Formula & Symmetry & System & Method & Remark & Result \\
\hline
W₂TiMoSe₈ & Pmm2, No. 25 & +1% biaxial strain in the (010) plane & GFN1-xTB (tight binding) & doubtful: it relaxed to a cell whose proportions differ from the given one's by over 8% & density of states N(E) averaged over approximately E$_F$ ± 0.4 eV 0.402 states/eV per atom; total energy per atom referenced to zero strain 1.797 meV per atom; direction-averaged in-plane stress σ$_{ip}$ (positive for tension) 1.480 GPa \\
rhombohedral Pt$_9$LaMg$_2$ & R$\bar{3}$m & - & GGA-PBE & - & density of states N(E) averaged over approximately E$_F$ ± 0.4 eV 0.634 states/eV per atom \\
monoclinic Hf$_3$C$_2$N & C2/m & +2.25% biaxial strain in the (010) plane, other dimensions held & vdW-DF-C09 & - & density of states N(E) averaged over approximately E$_F$ ± 0.4 eV 0.202 states/eV per atom \\
Nb4AlC3 & P63/mmc & - & r²SCAN & - & density of states N(E) averaged over approximately E$_F$ ± 0.4 eV 0.290 states/eV per atom \\
Li5Ta4O8 & F-43m & - & GGA-PBE & doubtful: the cells may differ in a second way, such as a distortion that only some of them made, so their differences needn't come from the stated change & density of states N(E) averaged over approximately E$_F$ ± 0.4 eV 0.381 states/eV per atom \\
Hf3NbO8 & I-42m & -1.5% uniaxial strain along [001], other dimensions held & GGA-PBE & doubtful: the average over energy may be far from the value at the Fermi level itself, and can even change the other way & density of states N(E) averaged over approximately E$_F$ ± 0.4 eV 0.341 states/eV per atom \\
Mo3ReS5Se3 & Pm & +1.5% biaxial strain in the (001) plane, other dimensions held & GFN1-xTB (tight binding) & doubtful: it relaxed to a cell whose proportions differ from the given one's by over 8% & density of states N(E) averaged over approximately E$_F$ ± 0.4 eV 0.285 states/eV per atom; total energy per atom referenced to zero strain 3.743 meV per atom; direction-averaged in-plane stress σ$_{ip}$ (positive for tension) 2.152 GPa \\
orthorhombic Pd$_2$As & Cmc2$_1$ & +0.75% biaxial strain in the (001) plane & LDA & - & density of states N(E) averaged over approximately E$_F$ ± 0.4 eV 0.385 states/eV per atom \\
hexagonal Sn$_6$Fe$_6$Sc & P6/mmm & - & r²SCAN & - & density of states N(E) averaged over approximately E$_F$ ± 0.4 eV 0.466 states/eV per atom; degree of spin polarisation around E$_F$ -19.36 %; maximum site-projected spin moment 2.628 μ_B \\
PbSi2 & P3m1 & on the lattice of SnSi2 & r²SCAN & - & density of states N(E) averaged over approximately E$_F$ ± 0.4 eV 0.138 states/eV per atom \\
CrTiCN & Cm & +2.4% uniaxial strain along [010] & revPBE & - & density of states N(E) averaged over approximately E$_F$ ± 0.4 eV 0.260 states/eV per atom; maximum site-projected spin moment 1.931 μ_B \\
orthorhombic In$_5$Ag$_7$ & Imm2 & - & revTPSS & - & density of states N(E) averaged over approximately E$_F$ ± 0.4 eV 0.254 states/eV per atom \\
spinel Ti$_2$MgO$_4$ & - & - & PBE+D2 & - & density of states N(E) averaged over approximately E$_F$ ± 0.4 eV 0.584 states/eV per atom \\
trigonal Al$_2$Co$_9$Ge & P$\bar{3}$m1 & - & vdW-DF2 & - & density of states N(E) averaged over approximately E$_F$ ± 0.4 eV 1.422 states/eV per atom; degree of spin polarisation around E$_F$ -67.13 %; maximum site-projected spin moment 1.211 μ_B \\
Au9In2Sn & P-3m1 & - & SCAN & - & density of states N(E) averaged over approximately E$_F$ ± 0.4 eV 0.315 states/eV per atom \\
Mo6C5 & C2/m & - & GGA-PBE & - & density of states N(E) averaged over approximately E$_F$ ± 0.4 eV 0.607 states/eV per atom \\
hexagonal Pb$_6$Fe$_6$Nb & P6/mmm & - & GGA-PBEsol & - & density of states N(E) averaged over approximately E$_F$ ± 0.4 eV 0.834 states/eV per atom; degree of spin polarisation around E$_F$ -38.07 %; maximum site-projected spin moment 2.444 μ_B \\
orthorhombic WV$_7$CN$_5$ & Amm2 & on the lattice of Nb7WCN5 & GGA-PBE & - & density of states N(E) averaged over approximately E$_F$ ± 0.4 eV 0.651 states/eV per atom; degree of spin polarisation around E$_F$ 2.13 % \\
monoclinic Ni$_2$CoB$_3$ & C2/m & at 1.5 GPa & r²SCAN & - & density of states N(E) averaged over approximately E$_F$ ± 0.4 eV 0.339 states/eV per atom \\
ZnMnTe2 & Pmmm & - & optB88-vdW & - & density of states N(E) averaged over approximately E$_F$ ± 0.4 eV 0.244 states/eV per atom; maximum site-projected spin moment 4.134 μ_B \\
orthorhombic ordered Zr$_{0.5}$Ti$_{0.5}$Si$_2$ & Pmmn & - & GGA-PBE & - & density of states N(E) averaged over approximately E$_F$ ± 0.4 eV 0.274 states/eV per atom \\
TaNbN2 & P-6 & -1.5% uniaxial strain along [0001] & GGA-PBEsol & - & density of states N(E) averaged over approximately E$_F$ ± 0.4 eV 0.127 states/eV per atom \\
TaSn4S10 & P-3m1 & +1.6% uniaxial strain along [1-100] & rVV10 & - & density of states N(E) averaged over approximately E$_F$ ± 0.4 eV 0.181 states/eV per atom; total energy per atom referenced to zero strain 2.040 meV per atom; σ$_{uniaxial}$ (tensile > 0) 1.734 GPa \\
VNbS4 & Pmma & - & BLYP & - & density of states N(E) averaged over approximately E$_F$ ± 0.4 eV 0.584 states/eV per atom \\